DFT results

Compound  Case  Theory  Shortest bond from adsorbate Cl to surface In [angstrom]  Largest Cl-Cl bond length change, adsorbed minus free molecule [angstrom]
Cl2* on bixbyite In2O3(111) fluorinated with 3.4 bridging F per nm²  molecular adsorbate, areal density 0.56 nm⁻²  r2SCAN+rVV10  2.81  0.038